First-principles data

AlN (space group P63mc), ordered alloy with Si on 1 of 8 N sites, wurtzite structure, neutral Al8N7Si cell of symmetry P3m1, in shear on (10-10) along [-12-10], other stresses relaxed
functional: HSE06 on r2SCAN geometries
remark: not checked against measurements; earlier instabilities weren't tested
ideal shear strength (estimated at r2SCAN's peak strain): 13.0 GPa